Calculated properties

When Ba5Sn4 in C2/m, no. 12 is calculated with r²SCAN, the plasma frequency is 0.87 eV, the rms Fermi velocity is 2.64 ×10⁵ m/s, the resistivity times mean free path is 192 ×10⁻¹⁶ Ω m², the lowest plasma frequency is 0.65 eV, the highest plasma frequency is 1.05 eV and the resistivity times mean free path along best axis is 143 ×10⁻¹⁶ Ω m².
We ran r2SCAN+U on O3-type sodium chromite and found that its bulk modulus is 137 GPa.
We ran r2SCAN+U on F9FrNi2Ra2 in R3m, no. 160 and found that its energy above hull is 16 meV/atom, its density is 7.18 g/cm³ and its formation energy with spin-orbit coupling is -3.171 eV/atom.
When BaIn4Pd2Y in Amm2, no. 38 is calculated with r²SCAN, the states at the Fermi level per eV per atom of its element (Ba 5d) is 0.40, the states at the Fermi level per eV per atom of its element (Y 4d) is 0.83, the states at the Fermi level per eV per atom of its element (Pd 4d) is 0.13, the states at the Fermi level per eV per atom of its element (In 5s) is 0.061 and the states at the Fermi level per eV per atom of its element (In 5p) is 0.35.
When GaCr5Se8 in C2/m is calculated with r²SCAN, the energy above hull is 69 meV/atom, the cohesive energy is 3.63 eV/atom and the density is 5.32 g/cm³.
When Cl5InPbRb2 in Cmc21, no. 36 is calculated with r2SCAN+rVV10, the electrons per atom (filled shells, Rb 4p) is 6.0, the band centre from the valence band top (filled shells, Rb 4p) is -10.83 eV, the electrons per atom (filled shells, Pb 6s) is 2.0, the band centre from the valence band top (filled shells, Pb 6s) is -7.27 eV, the electrons per atom (filled shells, Pb 6p) is 1.3 and the electrons per atom (filled shells, In 5s) is 1.8.
We ran r2SCAN+U on Br3CeS in C2/m, no. 12 and found that its mean Bader basin volume (Ce) is 19.3 Å³, its mean Bader basin volume (S) is 28.8 Å³ and its mean Bader basin volume (Br) is 35.5 Å³.
We ran r²SCAN on Ag2GeSr2 in C2/c, no. 15 and found that its mean Bader basin volume (Sr) is 20.5 Å³, its mean Bader basin volume (Ag) is 27.3 Å³ and its mean Bader basin volume (Ge) is 33.3 Å³.
We ran r²SCAN on K2NiS4V in Fddd, no. 70 and found that its formation energy is -1.19 eV/atom.
When CsLiSe3U in Cmcm, no. 63 is calculated with r2SCAN+rVV10, the hole mass (along c) is 4.7 m_e and the hole mass (along a) is 7.5 m_e.
We ran r2SCAN+U on CaO8P2W in C2/m, no. 12 and found that its mean spins with what they induce (W) is 2 μB.
When FeRh4Zn3 in Pmmm, no. 47 is calculated with r²SCAN (remark: metallic, and in good metals electrons carry most of the heat), the bulk over shear modulus is 2.33, the longitudinal sound speed is 5.50 km/s, the transverse sound speed is 2.87 km/s, the mean sound speed is 3.22 km/s, the Debye temperature is 404 K and the minimum lattice thermal conductivity is 1.1 W/(m K).
We ran r²SCAN on MoPt8 in I4/mmm, no. 139 (remark: metallic, and in good metals electrons carry most of the heat) and found that its bulk over shear modulus is 3.24, its longitudinal sound speed is 4.41 km/s, its transverse sound speed is 2.06 km/s, its mean sound speed is 2.32 km/s, its Debye temperature is 279 K and its minimum lattice thermal conductivity is 0.77 W/(m K).
We ran r²SCAN on NSn2Ti6 in P-3m1, no. 164 and found that its states at Fermi level with spin-orbit coupling is 0.66 per eV per atom.
We ran r²SCAN on NaP2RhTc in I-4m2, no. 119 and found that its wavelength (dip in reflectance) is 740 nm and its reflectance (dip in reflectance) is 41 %.
When BaVF7 in P21/m is calculated with r²SCAN, the elastic constant (C11) is 55.5 GPa, the elastic constant (C12) is 30.5 GPa, the elastic constant (C13) is 24.1 GPa, the elastic constant (C22) is 93.3 GPa, the elastic constant (C23) is 32.8 GPa and the elastic constant (C33) is 84.7 GPa.